We ran HSE on Hf3Ta2CrN6 [P3m1, No. 156] and found that its total magnetic moment per atom is 0.19 Bohr magnetons per atom. We ran r²SCAN on CrPd2Ag [P4/mmm, No. 123] (under 16 GPa pressure) and found that its total magnetic moment per atom is 0.90 Bohr magnetons per atom.